TiNi2Pt (space group P4/mmm), +3% biaxial strain in the (001) plane, other dimensions held | rSCAN (remark: doubtful: the average over energy may be far from the value at the Fermi level itself, and can even change the other way) | density of states N(E) averaged over approximately EF ± 0.2 eV 0.479 states/eV per atom
SrCuSn2Ge (space group I4mm, No. 107) | optB88-vdW | density of states N(E) averaged over approximately EF ± 0.2 eV 0.279 states/eV per atom
Ti2Ni4AlGa (space group P4/mmm, No. 123) | AM05 (remark: doubtful: it relaxed to a cell whose proportions differ from the given one's by over 8%) | density of states N(E) averaged over approximately EF ± 0.2 eV 0.888 states/eV per atom
Co4Pd3 (space group C2/m, No. 12), non-spin-polarized | DFT-r2SCAN | density of states N(E) averaged over approximately EF ± 0.2 eV 2.355 states/eV per atom
MgIn2Ga (space group I-4m2, No. 119) | SCAN | density of states N(E) averaged over approximately EF ± 0.2 eV 0.349 states/eV per atom | avg. Fermi velocity vF 13.10 10⁵ m/s
Nb2Au4Cd3 (space group P-3m1, No. 164), same cell size and shape as Zr2Au4Cd3 | DFT-r2SCAN | density of states N(E) averaged over approximately EF ± 0.2 eV 0.581 states/eV per atom | Voigt–Reuss–Hill shear modulus 26.01 GPa | VRH-averaged elastic modulus E 71.58 GPa | C11 172.7 GPa | C12 85.25 GPa | C13 67.01 GPa
Al2AuZn3 (space group R-3m, No. 166), same cell size and shape as Mg2AuZn3 | OFR2 | density of states N(E) averaged over approximately EF ± 0.2 eV 0.381 states/eV per atom
VPt2SSe5 (space group Cm, No. 8) | rev-vdW-DF2 | density of states N(E) averaged over approximately EF ± 0.2 eV 0.330 states/eV per atom | spin polarization near EF 64.52 % | largest on-site spin moment 1.139 μB
2H-niobium disulfide, initial structure trigonal prismatic 2H | optPBE-vdW | density of states N(E) averaged over approximately EF ± 0.2 eV 0.952 states/eV per atom | energy difference ΔE with respect to the P63/mmc phase -4.23 meV/atom
PtAg (space group Fd-3m, No. 227) | AM05 (remark: doubtful) | density of states N(E) averaged over approximately EF ± 0.2 eV 0.506 states/eV per atom
ReFe (space group C2/m, No. 12) | WC | density of states N(E) averaged over approximately EF ± 0.2 eV 1.054 states/eV per atom | avg. Fermi velocity vF 3.375 10⁵ m/s
Sc4GaC2Bi (space group P-6m2, No. 187), same cell size and shape as Sc4GaC2Sb | DFT-PBEsol | density of states N(E) averaged over approximately EF ± 0.2 eV 0.372 states/eV per atom | Voigt–Reuss–Hill shear modulus 64.84 GPa | VRH-averaged elastic modulus E 161.8 GPa | C11 211.7 GPa | C12 73.42 GPa | C13 50.71 GPa
Rb3MnH6 (space group Fm-3m, No. 225) | DFT-r2SCAN | density of states N(E) averaged over approximately EF ± 0.2 eV 0.652 states/eV per atom | spin polarization near EF -99.39 % | Voigt–Reuss–Hill shear modulus 10.22 GPa | VRH-averaged elastic modulus E 27.05 GPa | C12 13.49 GPa | C44 6.89 GPa
arsenic telluride (space group R-3c, No. 167) | WC | density of states N(E) averaged over approximately EF ± 0.2 eV 0.166 states/eV per atom
ScZr2Cu3Al3 (space group Amm2, No. 38) | MVS | density of states N(E) averaged over approximately EF ± 0.2 eV 0.488 states/eV per atom
Ir2Ga2Ge (space group P-3m1, No. 164) | LDA (VWN) | density of states N(E) averaged over approximately EF ± 0.2 eV 0.358 states/eV per atom
Ti2VNi3 (space group R-3m, No. 166), under uniaxial strain of +2% in the [1-100] direction | DFT-r2SCAN | density of states N(E) averaged over approximately EF ± 0.2 eV 1.285 states/eV per atom | E(ε) − E(0) 3.654 meV/atom | uniaxial stress (tension positive) 4.548 GPa
USi3 (space group Pm-3m), +0.5% biaxial strain in the (001) plane | DFT-r2SCAN | density of states N(E) averaged over approximately EF ± 0.2 eV 0.692 states/eV per atom | avg. Fermi velocity vF 4.517 10⁵ m/s | E(ε) − E(0) 0.716 meV/atom | mean biaxial stress (tension positive) 1.367 GPa
Ti3Pb (space group Cmcm) | DFT-HSE06 | density of states N(E) averaged over approximately EF ± 0.2 eV 0.658 states/eV per atom
TiNi3SiGe (space group P-6m2, No. 187) | LAK | density of states N(E) averaged over approximately EF ± 0.2 eV 0.650 states/eV per atom
Sc2MnRh3 (space group Cmmm, No. 65) | MS-B86bl | density of states N(E) averaged over approximately EF ± 0.2 eV 0.310 states/eV per atom | spin polarization near EF 26.69 % | largest on-site spin moment 3.923 μB
CoPtSi (space group P63/mmc, No. 194) | WC | density of states N(E) averaged over approximately EF ± 0.2 eV 0.565 states/eV per atom
AlGa (space group Cmcm), on the lattice of AlSb | DFT (LDA) (remark: doubtful) | density of states N(E) averaged over approximately EF ± 0.2 eV 0.661 states/eV per atom | avg. Fermi velocity vF 8.166 10⁵ m/s
Ta2HfSiC4 (space group P3m1, No. 156) | DFT-HSE06 | density of states N(E) averaged over approximately EF ± 0.2 eV 0.271 states/eV per atom